Calculated properties

tetragonal YC2 (I4/mmm), -2% uniaxial strain along [110]
functional: MS2
density of states within about 0.2 eV of the Fermi energy: 0.253 states/eV per atom
average Fermi velocity: 9.273 10⁵ m/s

BeCN2 (I-4m2), +2% uniaxial strain along [001], other dimensions held
functional: GGA-PBEsol
remark: without LO-TO splitting
highest Γ-point phonon frequency: 2122 1/cm

monoclinic Li<sub>2</sub>CoSnO<sub>4</sub> (P2/m, monoclinic)
functional: HISS
net magnetic moment μ: 0.38 μ_B/atom

orthorhombic B<sub>3</sub>NP<sub>2</sub> (Imm2, orthorhombic), +3.6% uniaxial strain along [001], other dimensions held
functional: HSE
calculated direct band gap: 2.040 eV

monoclinic Tl<sub>2</sub>Rb<sub>3</sub>KI<sub>6</sub> (C2, no. 5)
functional: r²SCAN+SOC
remark: doubtful: it includes the strain energy of another functional's geometry
energy relative to the composition-weighted average of K<sub>2</sub>TlI<sub>3</sub> and Rb<sub>2</sub>TlI<sub>3</sub> in their Immm forms: 0.801 meV atom⁻¹

V2SnWS8 (Pmm2)
functional: rVV10
net magnetic moment μ: 0.10 μ_B/atom

rhombohedral Zn<sub>2</sub>Al<sub>3</sub>InO<sub>8</sub> (R-3m, rhombohedral)
functional: GGA-PBEsol
average electron effective mass: 0.30 m_0

Y2O2ClBr (P4mm), on the lattice of La2O2ClBr
functional: GGA-PBEsol
lowest optical phonon frequency at Γ (imaginary shown as negative): 16.58 1/cm
relative permittivity ε<sub>r</sub> (electronic contribution, averaged over directions): 4.372
zero-frequency electronic refractive index (directional average): 2.091
birefringence n<sub>∥</sub> − n<sub>⊥</sub> relative to the optic axis: -0.100

trigonal WSn<sub>3</sub>S<sub>6</sub>Te<sub>2</sub> (P3m1, trigonal), on the lattice of WMo3S6Te2
functional: MS0
remark: doubtful
density of states within about 0.4 eV of the Fermi energy: 0.285 states/eV per atom

hexagonal ordered Mg<sub>0.5</sub>Zn<sub>1.5</sub>Pd (P6/mmm, hexagonal)
functional: r²SCAN+SOC
density of states within about 0.2 eV of the Fermi energy: 0.305 states/eV per atom

IrPd2Zn (I4/mmm)
functional: r²SCAN
mean atomic volume: 14.3 Å³ per atom

tetragonal MgHfZrIn<sub>3</sub> (I4/mmm, tetragonal)
functional: optB86b-vdW
remark: doubtful: it includes the strain energy of another functional's geometry
energy relative to the composition-weighted average of MgHf<sub>2</sub>In<sub>3</sub> and MgZr<sub>2</sub>In<sub>3</sub> in their P4/mmm forms: -0.390 meV atom⁻¹

rhombohedral CaLi<sub>4</sub>P<sub>2</sub> (R-3m, rhombohedral)
functional: GGA-PBEsol
C13: 13.38 GPa
C33: 95.30 GPa
C44: 32.81 GPa
VRH Poisson's ratio: 0.165
speed of sound (longitudinal, polycrystalline): 7.257 km/s
polycrystalline transverse sound velocity: 4.597 km/s

orthorhombic Zr<sub>2</sub>TiCu<sub>2</sub>In<sub>3</sub> (Amm2, orthorhombic)
functional: r²SCAN
formation energy: -0.28 eV atom⁻¹

orthorhombic TaWV<sub>2</sub>S<sub>8</sub> (Pmm2, orthorhombic)
functional: r²SCAN+D3(BJ)
mean atomic volume: 18.1 Å³ per atom

orthorhombic Rb<sub>2</sub>PdF<sub>3</sub>Br (Amm2, orthorhombic)
functional: HSE
a-axis lattice constant: 3.911 Å
unit-cell parameter b: 10.33 Å
lattice parameter c: 8.245 Å
crystallographic density D<sub>x</sub>: 4.128 g/cm3
mean nearest-neighbor separation: 2.296 Å
mean bond length at the Rb site for 6-fold coordination: 2.942 Å